Rb₂TlBr₃ (space group Immm), (100) slab, 9.5-Å-thick slab
functional: AM05
remark: doubtful: it includes the strain energy of another functional's geometry
surface energy per unit area: 0.19 J m⁻²

Sc₃Zr₃MnSb₂ (space group P6̄2m)
functional: TM
DOS within ~0.4 eV of EF: 0.983 states/eV per atom
spin polarisation of the electronic states near the Fermi level: 21.48 %
maximum atom-resolved spin moment: 2.136 μ_B

TiMnCrO6 (space group P312)
functional: LDA
remark: not the ground state
net magnetization: 0.56 Bohr magnetons per atom

ScAlGe (space group I4/mmm)
functional: PET-OMat-S (machine-learned potential)
volume per atom: 18.2 Å³/atom

TaRhCu₂ (space group I4̄m2), neutral Ta-site vacancy (V_Ta), supercell size: 36 atoms, reference: pure elements
functional: BLYP
remark: doubtful: it includes the strain energy of another functional's geometry
formation energy E_f: 0.38 eV

gamma-SrRh₂As₂, (101) slab, 11.4-Å-thick slab
functional: PBEsol
DOS within ~0.2 eV of EF: 0.426 states/eV per atom

InGaAlAs3 (space group P3m1), (11-20) surface, 10.3 Å film
functional: r2SCAN
E_vac − E_CBM: 4.11 eV

Ge₂Si₃ (space group I4₁), neutral Li interstitial (Liᵢ), 40-atom supercell, Ge-rich conditions
functional: r2SCAN
formation energy E_f: 0.39 eV

MnAlSi (space group Pnma), neutral Al-site vacancy (V_Al), cell size N_atoms = 24
functional: r2SCAN
remark: doubtful: the moment doesn't fit the electron count, so bands are partly filled on this k-mesh
total magnetic moment per cell: 1.5 μ_B
maximum atom-resolved spin moment: 1.394 μ_B

MnNi₅ (space group P6̄2m), (101̄0) slab, 7.4-Å-thick slab
functional: HSE06
DOS within ~0.2 eV of EF: 0.226 states/eV per atom
spin polarisation of the electronic states near the Fermi level: 13.46 %
maximum atom-resolved spin moment: 3.996 μ_B

ZrSn₃S₆Se₂ (space group P3m1), substitutional As impurity at the S site (As_S) (site 4 of 6), on 1 of 18 sublattice sites
functional: rVV10
total magnetic moment per cell: 1 μ_B
maximum atom-resolved spin moment: 0.283 μ_B

Hf₃Zr₃CN₅ (space group P3m1)
functional: MS-B86bl
DOS within ~0.4 eV of EF: 0.277 states/eV per atom

CuFeSb, (11-20) film, about 8 Å thick, with Ag for the outermost Cu
functional: PBEsol
mean nearest-neighbour (NN) spacing: 2.510 Å
thickness t measured between outermost atomic centres: 7.287 Å
dNN between a substituted site and the rest of the film: 2.640 Å

MnAu₈Cu₂, film, in (110) orientation,, roughly 8 angstroms thick, using the ordered phase's crystallographic axes, outermost gold atoms replaced by mercury
functional: HSE06
net magnetization: 0.42 Bohr magnetons per atom

Ga₃Al₂PAs₄ (space group Cm), substitutional Sb impurity at the As site (Sb_As) (next to 1 Al and 3 Ga), on 1 of 12 sublattice sites
functional: r2SCAN
unit cell dimension a: 6.929 Å
b-axis length: 20.02 Å
lattice parameter c: 4.003 Å
average distance from the dopant site to its 4 nearest neighbors: 2.595 Å
relative change in volume per atom: 1.672 %

Ca2LaAu2 (space group P4/mbm)
functional: r2SCAN
volume per atom: 27.9 Å³/atom

La₄Te₇ (space group Cmm2)
functional: BEEF-vdW
DOS within ~0.4 eV of EF: 0.186 states/eV per atom

BaSrPdAl (space group R3m), (112̄0) slab, 6.6-Å-thick slab
functional: r²SCAN+D3(BJ)
DOS within ~0.2 eV of EF: 0.923 states/eV per atom

Hg₂ZnSe₃ (space group P3m1), substitutional Cl impurity at the Se site (Cl_Se) (next to 4 Hg), on 1 of 12 sublattice sites
functional: HSE06
remark: doubtful: it includes the strain energy of another functional's geometry
substitution energy E_sub: 0.35 eV

diamond cubic Sn, Al substitutional (Al_Sn), x_Al = 3.12%
functional: PBEsol
remark: doubtful
DOS within ~0.4 eV of EF: 0.149 states/eV per atom

ZrTi3C2S2 (space group P3m1), (11-20) surface, 6.5 Å film
functional: HSE06
remark: doubtful: it includes the strain energy of another functional's geometry
surface energy per unit area: 2.36 J m⁻²

Al₅P₂Sb₃ (space group I4̄m2)
functional: r2SCAN
harmonic average of the effective mass of holes over crystal directions: 0.253 m0

La₆RhP₂S₃ (space group C2/m), neutral La-site vacancy (V_La) (next to 2 P, 1 Rh and 3 S), cell size N_atoms = 36
functional: HISS
DOS within ~0.4 eV of EF: 0.354 states/eV per atom

MgScIrNi (space group F4̄3m), substitutional Fe impurity at the Ir site (Fe_Ir), on 1 of 8 sublattice sites
functional: r2SCAN
unit cell dimension a: 6.229 Å
average distance from the dopant site to its 8 nearest neighbors: 2.665 Å
relative change in volume per atom: -0.680 %